YMg5Ca2 in I4/mmm, No. 139, (100)-oriented surface, 13.3 Å thick film | r2SCAN+D3(BJ)-ATM (remark: doubtful) | density of electronic states g(E) within roughly 0.2 eV on either side of the Fermi level 0.660 states/eV per atom
GaLa2Te in Cmcm, No. 63 | r²SCAN | density of electronic states g(E) within roughly 0.2 eV on either side of the Fermi level 0.657 states/eV per atom
Fe3Si4 in C2/m, No. 12, (001)-oriented surface, 4.4 Å thick film | PBEsol | density of electronic states g(E) within roughly 0.2 eV on either side of the Fermi level 0.857 states/eV per atom | spin polarization P close to the Fermi level -29.84 % | largest atomic spin magnetic moment 1.291 μ_B
TaNb2Mo3 in P4/mmm | HSE06 | density of electronic states g(E) within roughly 0.2 eV on either side of the Fermi level 0.560 states/eV per atom